Computed values

Formula & Symmetry & Theory & ΔH$_{f}$ [eV atom⁻¹] \\
\hline
Al$_{9}$Co$_{3}$La$_{2}$ & Cmcm & r²SCAN & -0.44 \\
Ge$_{3}$O$_{8}$Sr$_{2}$ & P-3 & r²SCAN & -2.26 \\
AgMnSe2 & P3m1 & r²SCAN & -0.50 \\
AgCl$_{2}$H & R3m & r2SCAN+rVV10 & -0.59 \\
AsAu$_{2}$Cu$_{2}$IrPt$_{3}$ & Amm2 & r2SCAN+rVV10 & -0.03 \\
YPt3O6 & Cmmm & GGA-PBEsol & -1.28 \\
B$_{2}$W$_{3}$ & Cmmm & GGA-PBEsol & -0.33 \\
Au$_{3}$K$_{2}$ & Immm & GGA-PBEsol & -0.25 \\